Computed values

Pd7Tl in Fm-3m, on the lattice of Pd7Al by DFT (r2SCAN) → theoretical E_gap 0.00 eV
Ba2Pt6Si in C2/m by DFT (PBEsol) → electronic density of states near the Fermi level (within about 0.2 eV) 0.319 states/eV per atom, shear modulus (VRH average) 44.89 GPa, VRH-averaged elastic modulus E 121.3 GPa, polycrystalline Poisson's ratio ν (Hill average) 0.351, longitudinal wave velocity of the polycrystalline aggregate 3.711 km s⁻¹, transverse wave speed cT in a polycrystalline solid 1.779 km s⁻¹
AgHfMgZr in P4mm by PET-MAD-S 1.6 (machine-learned potential) → enthalpy of formation -0.08 eV atom⁻¹
Al5PdY in P4/mmm, -0.5% uniaxial strain along [100] by hybrid DFT (HSE06) → electronic density of states near the Fermi level (within about 0.2 eV) 0.268 states/eV per atom, strain energy Es 0.278 meV per atom, tension-positive uniaxial stress -1.005 GPa
FeGe2Mg6 in P-62m, -4.5% biaxial strain in the (11-20) plane by DFT (PBEsol) → electronic density of states near the Fermi level (within about 0.2 eV) 0.348 states/eV per atom, spin polarization around the Fermi energy -4.48 %, maximum atom-resolved spin moment 1.767 μ_B, strain energy Es 32.94 meV per atom, average of the two in-plane principal stresses (tension taken as positive) -6.933 GPa
MoPd in Pm-3m by hybrid DFT (HSE06) (remark: doubtful: it includes the strain energy of another functional's geometry) → enthalpy of formation 0.58 eV atom⁻¹
ordered Sr0.5Ca0.5Co2C2 in I422 by r²SCAN+rVV10 → enthalpy of formation 0.20 eV atom⁻¹
coronene (C24H12) by PET-OMAD-S+D3(BJ) (machine-learned potential) (remark: without LO-TO splitting) → ω_max(Γ) 3096 cm⁻¹
AgHgNi2Sc4 in R-3m by BEEF-vdW → enthalpy of formation -0.31 eV atom⁻¹
IOSb in P4/nmm by r²SCAN+D4 → 50th-percentile optical transition energy 4.604 eV
Nb3GaN in Cmcm by DFT (PBEsol) → enthalpy of formation -0.81 eV atom⁻¹
Ag2AlGaO4 in C2/m by vdW-DF2 → theoretical E_gap 1.26 eV